A (110)-oriented surface of zinc-blende Si0.5Ge0.5 in F-43m (7.9 Å film, hydrogen-capped) was studied in PBE+D2 (remark: doubtful: it includes the strain energy of another functional's geometry), where its E_surf with the bulk solid and H2 molecules as reference states equals 0.399 J m-2.
The (110) surface of diamond-cubic Ge in Fd-3m (8.0 Å film, hydrogen-capped) was studied in PBEsol, where its E_surf with the bulk solid and H2 molecules as reference states equals 0.373 J m-2.
Within PBE+D3(BJ), a (110)-oriented surface of 3C-SiC (10.8 Å film, hydrogen-capped) (remark: doubtful: it includes the strain energy of another functional's geometry) is found to have an E_surf with the bulk solid and H2 molecules as reference states of 0.194 J m-2.